MACE-MPA-0 (machine-learned potential) predicts that VWIn [P3m1] has a shear modulus (Hill average) of 52.90 GPa, a Young's modulus (Hill average) of 144.7 GPa, an elastic constant C11 of 263.5 GPa, an elastic constant C12 of 147.1 GPa, an elastic constant C13 of 131.4 GPa and an elastic constant C33 of 297.9 GPa.
MACE-MPA-0 (machine-learned potential) predicts that B7P4Sb3 [R3m] has a shear modulus (Hill average) of 58.96 GPa, a Young's modulus (Hill average) of 154.6 GPa, an elastic constant C11 of 200.6 GPa, an elastic constant C12 of 87.18 GPa, an elastic constant C13 of 94.62 GPa and an elastic constant C33 of 291.4 GPa.
PET-OMat-S+D3(BJ) (machine-learned potential) predicts that InGeS₃ [C2/m] has a shear modulus (Hill average) of 19.67 GPa, a Young's modulus (Hill average) of 49.89 GPa and a Poisson's ratio (Hill average) of 0.268.
hybrid DFT (HSE06) gives CaHgAs [C2/m] a shear modulus (Hill average) of 23.39 GPa, a Young's modulus (Hill average) of 60.55 GPa, a Poisson's ratio (Hill average) of 0.294, a longitudinal speed of sound in a polycrystal of 3.445 km/s, a transverse speed of sound in a polycrystal of 1.861 km/s and an elastic Debye temperature of 209.1 K.
CHGNet 0.3.0 (machine-learned potential) predicts that La₃V₂O₇ [I4/mmm] (remark: not the ground state) has a shear modulus (Hill average) of 41.02 GPa, a Young's modulus (Hill average) of 112.2 GPa, an elastic constant C11 of 228.7 GPa, an elastic constant C12 of 96.80 GPa, an elastic constant C13 of 100.6 GPa and an elastic constant C33 of 218.2 GPa.
GFN1-xTB (tight binding) gives Ti₆C₃N₂ [C2/m] a shear modulus (Hill average) of 95.85 GPa, a Young's modulus (Hill average) of 253.3 GPa, a Poisson's ratio (Hill average) of 0.321, a longitudinal speed of sound in a polycrystal of 8.445 km/s, a transverse speed of sound in a polycrystal of 4.335 km/s and an elastic Debye temperature of 662.3 K.
SevenNet-0 (machine-learned potential) gives Hf₉Cd₃CN₂ [P-3m1] a shear modulus (Hill average) of 49.42 GPa, a Young's modulus (Hill average) of 132.2 GPa, an elastic constant C11 of 198.2 GPa, an elastic constant C12 of 91.65 GPa, an elastic constant C13 of 116.7 GPa and an elastic constant C33 of 173.8 GPa.
PET-OMAD-S (machine-learned potential) gives V7Ag [I4/mmm] a shear modulus (Hill average) of 36.03 GPa, a Young's modulus (Hill average) of 101.0 GPa, an elastic constant C11 of 224.0 GPa, an elastic constant C12 of 150.9 GPa, an elastic constant C13 of 138.7 GPa and an elastic constant C33 of 232.9 GPa.
PET-MAD-S 1.6 (machine-learned potential) predicts that Ga₂AlN₂P [Imm2] has a shear modulus (Hill average) of 81.49 GPa, a Young's modulus (Hill average) of 205.1 GPa, a Poisson's ratio (Hill average) of 0.258, a Vickers hardness (empirical estimate) of 12.31 GPa, a longitudinal speed of sound in a polycrystal of 7.406 km/s and a transverse speed of sound in a polycrystal of 4.227 km/s.
PET-OMat-S (machine-learned potential) predicts that RbErS2 [P63/mmc] has a shear modulus (Hill average) of 26.54 GPa, a Young's modulus (Hill average) of 65.94 GPa, an elastic constant C11 of 83.24 GPa, an elastic constant C12 of 25.93 GPa, an elastic constant C13 of 22.03 GPa and an elastic constant C33 of 78.14 GPa.
PET-OMat-S (machine-learned potential) gives La₃Si₄Sn₂ [C2/m] a shear modulus (Hill average) of 22.78 GPa, a Young's modulus (Hill average) of 60.76 GPa, a Poisson's ratio (Hill average) of 0.333, a longitudinal speed of sound in a polycrystal of 4.011 km/s, a transverse speed of sound in a polycrystal of 2.005 km/s and an elastic Debye temperature of 229.2 K.
DFT-PBEsol predicts that Ca₄SbSe₂Cl [I4/mmm] has a shear modulus (Hill average) of 27.97 GPa, a Young's modulus (Hill average) of 69.06 GPa, an elastic constant C11 of 104.5 GPa, an elastic constant C12 of 15.79 GPa and an elastic constant C13 of 16.31 GPa.
PET-MAD-S 1.6 (machine-learned potential) gives BaPtSn [P213] a shear modulus (Hill average) of 16.83 GPa, a Young's modulus (Hill average) of 46.09 GPa, an elastic constant C11 of 79.61 GPa, an elastic constant C12 of 48.67 GPa, an elastic constant C44 of 17.80 GPa and a Poisson's ratio (Hill average) of 0.370.
hybrid DFT (HSE06) predicts that Pt₅ZnSi [P4/mmm] has a shear modulus (Hill average) of 78.24 GPa, a Young's modulus (Hill average) of 210.3 GPa, an elastic constant C11 of 305.5 GPa, an elastic constant C12 of 216.2 GPa, an elastic constant C13 of 171.1 GPa and an elastic constant C33 of 302.3 GPa.
rVV10 predicts that C₇H₆As₂ [P2₁] has a shear modulus (Hill average) of 4.53 GPa, a Young's modulus (Hill average) of 12.05 GPa and a Poisson's ratio (Hill average) of 0.331.
MACE-MPA-0 (machine-learned potential) predicts that Y₆CdIn₅ [Cmmm] has a shear modulus (Hill average) of 21.62 GPa, a Young's modulus (Hill average) of 57.83 GPa, a Poisson's ratio (Hill average) of 0.337, a longitudinal speed of sound in a polycrystal of 3.744 km/s, a transverse speed of sound in a polycrystal of 1.855 km/s and an elastic Debye temperature of 207.0 K.